Simulation summary

K$_{3}$NaAg$_{8}$S$_{6}$ in Cm, #8 by DFT-r2SCAN => mean distance from K to its 13 nearest neighbours 3.449 Å, mean distance from Na to its 13 nearest neighbours 3.395 Å